ordered Sc0.5Ga0.5N in R-3m, neutral vacant N site (Va(N)), 28-atom cell, chemical potentials of the pure elements | DFT (PBEsol) | defect formation energy 3.4 eV
ordered Hf0.5Ti0.5Si2 in Amm2, neutral Ti-on-Hf antisite defect (Ti(Hf)), 30-atom cell, chemical potentials of the pure elements | DFT (PBEsol) | defect formation energy 0.1 eV
InGa3S4 in P3m1, neutral S vacancy (site 3 of 4), 32-atom cell, from the pure elements | PBE+rVV10L (remark: doubtful: it includes the strain energy of another functional's geometry) | defect formation energy 3.0 eV
Li2O in Fm-3m, neutral O interstitial, 48-atom cell, Li-rich | DFT (PBE) (remark: doubtful: it includes the strain energy of another functional's geometry) | defect formation energy 7.0 eV
PdNi3Ge2Si2 in Pm, neutral vacant Pd site (Va(Pd)), 32-atom cell, chemical potentials of the pure elements | DFT (PBEsol) | defect formation energy 2.0 eV
InBTeF4 in F-43m, neutral Te-on-In antisite defect (Te(In)), 28-atom cell, chemical potentials of the pure elements | PW91 (remark: doubtful: it includes the strain energy of another functional's geometry) | defect formation energy 1.2 eV
dirhodium phosphide in Fm-3m, neutral vacant Rh site (Va(Rh)), Rh-rich case, periodic cell with 24 atoms | rSCAN (remark: doubtful: it includes the strain energy of another functional's geometry) | defect formation energy 1.6 eV
Si4GeC3 in P-43m, neutral vacant Ge site (Va(Ge)), 32-atom cell, chemical potentials of the pure elements | SCAN (remark: doubtful: it includes the strain energy of another functional's geometry) | defect formation energy 1.3 eV
NbWSe4 in P-6m2, neutral Nb-on-W antisite defect (Nb(W)), 24-atom cell, chemical potentials of the pure elements | PET-OMat-S (machine-learned potential) (remark: doubtful: it includes the strain energy of another functional's geometry) | defect formation energy -1.1 eV
In4Te3 in R-3m, neutral N interstitial, 28-atom cell, Te-rich | PET-MAD-S 1.6 (machine-learned potential) | defect formation energy 0.9 eV
Ga2AlP2As in Cm, neutral Al interstitial (Al(i)), 36-atom cell, chemical potentials of the pure elements | PET-OMAD-S+D3(BJ) (machine-learned potential) | defect formation energy 2.3 eV
RuIr3O8 in Cmmm, neutral vacant Ir site (Va(Ir)) (site 2 of 2), 24-atom cell, chemical potentials of the pure elements | MACE-MPA-0 (machine-learned potential) | defect formation energy 2.5 eV
Ti2W3CN4 in P3m1, neutral W-on-Ti antisite defect (W(Ti)) (site 1 of 2), 40-atom cell, chemical potentials of the pure elements | r2SCAN meta-GGA (remark: doubtful: it includes the strain energy of another functional's geometry) | defect formation energy 1.8 eV
In2SeS in P3m1, neutral In vacancy (site 3 of 4), 32-atom cell, from the pure elements | PBE+D3(BJ) | defect formation energy 2.7 eV
pyrochlore yttrium zirconate, neutral vacant Zr site (Va(Zr)), 44-atom cell, chemical potentials of the pure elements | rev-vdW-DF2 (remark: doubtful: it includes the strain energy of another functional's geometry) | defect formation energy 16.1 eV
Cd5Zn5S2Te8 in P1, neutral vacant Zn site (Va(Zn)) (site 5 of 5), 40-atom cell, chemical potentials of the pure elements | r2SCAN meta-GGA (remark: doubtful) | defect formation energy 2.4 eV